Simulation summary

At the DFT (r2SCAN) level, AuNiNb in #12 shows an average interband ε₂ between 800 and 2500 nm of 32.
According to DFT (r2SCAN), RuYSb in #62 has an average interband ε₂ between 800 and 2500 nm of 25.
At the r2SCAN+rVV10 level, AuNdSb₂ in #129 shows an average interband ε₂ between 800 and 2500 nm of 21.
At the DFT (r2SCAN) level, CuRhLa in #74 shows an average interband ε₂ between 800 and 2500 nm of 41.
According to DFT (r2SCAN), Ga₂Ru₂SrB in #123 has an average interband ε₂ between 800 and 2500 nm of 18.
At the DFT (r2SCAN) level, AuPtMg in #8 shows an average interband ε₂ between 800 and 2500 nm of 24.
According to r2SCAN+rVV10, SnLa₄Te₂Se in #10 has an average interband ε₂ between 800 and 2500 nm of 5.7.
According to DFT (r2SCAN), AgPd₉Zr₂ in #123 has an average interband ε₂ between 800 and 2500 nm of 24.
According to DFT (r2SCAN), Ir₅VSc₂B₂ in #127 has an average interband ε₂ between 800 and 2500 nm of 20.
At the DFT (r2SCAN) level, SnCuLu in #186 shows an average interband ε₂ between 800 and 2500 nm of 10.
At the DFT (r2SCAN) level, Zr4Co3In16 in P4/mmm shows an average interband ε₂ between 800 and 2500 nm of 37.
According to DFT (r2SCAN), GaNiIr₂ in #123 has an average interband ε₂ between 800 and 2500 nm of 44.
At the DFT (r2SCAN) level, NiPdAl2 in P4/mmm shows an average interband ε₂ between 800 and 2500 nm of 2.0.
At the DFT (r2SCAN) level, La2GeSi in Amm2 shows an average interband ε₂ between 800 and 2500 nm of 22.
At the DFT (r2SCAN) level, NbTiCu₆S₈ in #115 shows an average interband ε₂ between 800 and 2500 nm of 0.85.
According to DFT (r2SCAN), CuPt₅Rh₄ in #123 has an average interband ε₂ between 800 and 2500 nm of 83.